r2SCAN+rVV10 run on F/Pd(111) with 11.4 F atoms nm⁻² adsorbed on the originally clean surface, 0.79 nm² cell (remark: a rebuilt layer, which a real surface needn't reach; its electronic state is in doubt; r2SCAN+rVV10's magnetism here may be an artefact) finished: mean Bader charge before the modification, lifted surface Pd bonded to 4 F of the added atoms = -0.04 e, mean net Bader charge after modification, lifted surface Pd atoms bonded to 4 added F atoms = 1.15 e, initial (pre-modification) average length of the surviving Pd–Pd back bonds of a lifted surface Pd that gains 4 F from the added atoms = 2.751 Å, average length of the intact Pd–Pd back bonds after surface modification, for a lifted surface Pd bonded to 4 added F = 3.017 Å
HISS run on near-interface Pt–H complex (Pt on the Si site) in Si4O5N2/Si(001), 3.4 Å into the Si from interface 1 (remark: one site in one model; not checked against measurements) finished: hydrogen binding energy (positive when bound, relative to the free atom) for a charge-conserving reaction at q = +1 = 2.57 eV, hydrogen binding energy (positive when bound, relative to the free atom) for a charge-conserving reaction at q = 0 = 2.34 eV, hydrogen binding energy (positive when bound, relative to the free atom) for a charge-conserving reaction at q = -1 = 2.60 eV, hydrogen binding energy (positive when bound, relative to the free atom) for a charge-conserving reaction at q = -2 = 2.55 eV, binding energy relative to an isolated H atom with the Fermi level at the Si valence band maximum (positive = bound) = 2.57 eV, binding energy referenced to a single H atom in vacuum (Fermi level midway between the Si VBM and CBM, positive for exothermic binding) = 2.34 eV
PBE0-D3(BJ)/SMD//B3LYP-D4 run on HF-induced splitting of GaCl2(H2O)-OGa(OH)2(H2O) (Ga2O3 model cluster) at its Ga–O bond with H3O⁺ as co-reactant under aqueous conditions, 3 further explicit waters, etchant at 1 mol/L, its parts already together, a path on which the metal first binds the new group (remark: this method missed its lab check; the change with temperature is unreliable; rough, as its top isn't a saddle; the metal has fewer neighbors than in many solids, so may react far more easily than its film; the metal may hold too few waters; ωB97M-V's barriers on metals are below measured ones; forms with a further bridge, which can be much lower, were left out) finished: per-bond log10 TST rate (rate in s⁻¹) for 1 M preassociated etchant at T = 80 °C = 9.0
PBEsol on HSE06 geometries run on ZnO, Ag at the Zn position next to S at the O position, charge 0, spin 1/2, about C3v symmetry, nucleus: Ag with 3 O at 2.19 to 2.21 Å and 1 S at 2.32 Å, part of the defect and with the most spin (remark: transition-metal guests' couplings missed their lab check; the orbital term is left out, and may be large) finished: ¹⁰⁷Ag isotropic hyperfine parameter A_iso = 39.8 MHz, ¹⁰⁷Ag dipolar hyperfine coupling T (A_∥ = a_iso + 2T) = -23.6 MHz
transition-state theory on r2SCAN-D4//PBE0-D3(BJ) run on gas-phase reaction La(OtBu)3 + NH3 → La(NH2)(OtBu)2 + tBuOH (remark: not checked against measurements; the saddle lies below the separated products; the reactants first form a complex; the barrier from the reactants' complex may be much higher) finished: log10(k′/s⁻¹), with k′ the pseudo-first-order rate constant at 100 Pa co-reactant and 200 °C = -1.0, log10(k′/s⁻¹), with k′ the pseudo-first-order rate constant at 100 Pa co-reactant and 300 °C = 0.9, log10(k′/s⁻¹), with k′ the pseudo-first-order rate constant at 100 Pa co-reactant and 400 °C = 2.2
HSE06 on r2SCAN geometries run on non-crystalline In–Ga–Zn oxide with [In]:[Ga]:[Zn] = 1:1:4, O atom (bonded to 2 Ga and 1 Zn; 2.82 Å from the defect) at an O vacancy holding two H (charge 0; as two H on metals; the missing O was bonded to 1 In, 1 Ga and 2 Zn; nearest metals Ga at 1.8 Å, Zn at 2.1 Å, In at 2.4 Å, Zn at 2.6 Å and Ga at 3.3 Å) (remark: such values missed their lab check; a learned potential made the glass) finished: nuclear quadrupole coupling constant C_Q of ¹⁷O = 4.36 MHz
HSE06 on r2SCAN geometries run on Ge-doped AlSb (F-43m, 6.25% of Sb sites substituted, 1.1×10²¹ cm⁻³), periodic array of neutral dopants, at the undoped r2SCAN+rVV10 lattice, no spin-orbit coupling (remark: not checked against measurements) finished: impurity scattering potential for holes (rms matrix element times cell volume) at q = 0.72 Å⁻¹ and 0.22 eV from the valence band edge = 47 eV Å³
rev-vdW-DF2 run on clean rutile TiO2(110) slab, ordered monolayer of the amine C4H11N (R-NH2 → RNH2*, R = butyl), 5.23 molecules per nm², 2 per cell (remark: this kind of calculation missed its lab check; sensitive to the slab's thickness; not every molecule is bonded to the surface) finished: molecular layer thickness, taken as the vertical distance from the uncoated surface's top atom to the layer's top atom, H not counted = 6.1 Å
PBEsol on r2SCAN geometries run on Al3Ru2 (I4/mmm), dissolved Sc, rich limits set by the pure elements or spontaneous vacancies, ignoring other compounds (remark: the same calculation in r2SCAN missed its lab check; this route is in doubt) finished: Q (V_Ru mechanism, equilibrium, Ru-rich, from the most stable site) = 7.41 eV, equilibrium activation energy Q for diffusion via Al vacancies in the Ru-rich limit, measured from its lowest-energy site = 3.11 eV, equilibrium activation energy Q for diffusion via Ru vacancies in the Al-rich limit, measured from its lowest-energy site = 3.47 eV, Q (V_Al mechanism, equilibrium, Al-rich, from the most stable site) = 4.76 eV
optB88-vdW//rev-vdW-DF2 run on (CH3)3CNH2 on CH2CHCH2/Ir(111) at a precoverage of 2.9 CH2CHCH2/nm², 1.03 nm² cell (remark: the same calculation in rev-vdW-DF2 missed its lab check on clean surfaces) finished: surface binding energy of the adsorbate, E_b (negative if bound) = -1.14 eV, coverage-induced change in adsorption energy from the clean surface (positive if weaker) = 0.48 eV
LC-ωPBE-D3(BJ)/SMD//B3LYP-D4 run on the aqueous oxidation of the Si-Si bond of Si(SiH3)(OH)2-SiH3 (a cluster model of silicon) by HO2⁻, 2 further explicit waters, etchant at 1 mol/L, multistep oxidation (remark: this method missed its lab check) finished: maximum Gibbs energy rise from the reactants or any minimum to a later transition state at 25 °C = 36.7 kJ mol⁻¹, log10 of the Eyring rate constant per bond (s⁻¹) at 25 °C and 1 M etchant = 6.4
r2SCAN on PBEsol geometries run on AlNi (Pm-3m), randomly placed S atoms on Al sites, 6.1 per 100 lattice sites, or 12% of the Al sites (remark: many defects may have changed form on relaxing; not fully relaxed) finished: approximate relative contribution of nickel to the PDOS at E_F = 88 %, approximate relative contribution of aluminum to the PDOS at E_F = 8 %, approximate relative contribution of sulfur to the PDOS at E_F = 4 %
transition-state theory on HSE06-D3(BJ)//r2SCAN+rVV10 run on clean InP(110), etch step CH3Cl(g) → CH3 (on 1 P) + Cl (on 1 In) (CH3Cl breaking its C-Cl bond), 1.47 nm² cell (remark: not checked against measurements) finished: base-10 logarithm of the forward rate per unoccupied site in s⁻¹, from the gas at 1 Torr, 25 °C = 0.5, base-10 logarithm of the forward rate per unoccupied site in s⁻¹, from the gas at 1 Torr, 250 °C = 1.1, base-10 logarithm of the forward rate per unoccupied site in s⁻¹, from the gas at 1 Torr, 600 °C = 1.7, log10 of the rate constant (s⁻¹) from the adsorbed state at 25 °C = 1.2, log10 of the rate constant (s⁻¹) from the adsorbed state at 250 °C = 5.9, log10 of the rate constant (s⁻¹) from the adsorbed state at 600 °C = 8.5
LC-ωPBE run on N3≡Si• dangling bond near the Si3N4/GaN(1-100) interface, 4.5 Å into the amorphous Si3N4 from interface 1, total charge 0, reaction: Si• + H2 → Si-H + H (remark: one path at one site in one model; the released atom ends up bonded, not free; not checked against measurements) finished: initial-state energy on the reaction path, measured from the bare neutral dangling bond and isolated H2 = 0.53 eV, transition-state energy relative to the isolated neutral dangling bond and gas-phase H2 = 1.06 eV
r2SCAN ΔSCF on r2SCAN+rVV10 geometries run on bare monoclinic-phase HfO2 (001) substrate, surface Hf atom (bonded to 5 O, and to Cl of the adsorbate; 0.9 Å below the adsorbate-free surface's top heavy atom; one of 2 alike) beside intact adsorbed SiCl4, coverage 0.95 per nm² (remark: its lab check passed, but had no case like this; the surface is metastable, as it has a lower form; at best metastable, as a reacted form is lower; less sure for a transition metal in a compound) finished: Hf 4f7/2 core-level shift with respect to the substrate line = 0.13 eV, initial-state contribution to the Hf 4f7/2 core-level shift relative to the substrate peak = 0.06 eV, Hf 4f7/2 XPS shift due to final-state effects, measured from the substrate's own peak = 0.07 eV
r2SCAN on HSE06 geometries run on 4H-SiC, Rh at the Si position, 4H polytype, charge 0, spin 1/2, on the hexagonal site of Si, about Cs symmetry, nucleus: Si with 4 C at 1.86 to 1.88 Å, 3.12 Å from the atom with the most spin (remark: the isotropic part lacks core polarization) finished: isotropic ²⁹Si hyperfine parameter A_iso = -19.8 MHz, A_dip(²⁹Si) (A∥ = A_iso + 2A_dip) = -1.55 MHz